Calculated properties

beta-lithium orthophosphate, chlorine atom occupying an oxygen lattice site (Cl_{O}), site multiplicity 4, Wyckoff letter b, coordinates 0.21, 0.69, 0.4 / r²SCAN with HSE06 band edges / ZPL energy for hole capture by the 0 charge state: 5.27 eV / lattice reorganization energy λ (h⁺ capture, initial q = 0): 2.66 eV / average vibrational quantum for hole capture by a center of charge 0: 55 meV / lower bound on the HR factor for hole capture at charge 0: 48.1 / classical NMP hole-capture barrier (initial charge state 0): 0.64 eV / luminescence band maximum for radiative capture of a hole by the defect with charge 0: 2.62 eV
Fe10Si [C2/m], (112) surface, ending in Fe10Si over Fe10Si / r2SCAN / γ_surf: 2.46 J m-2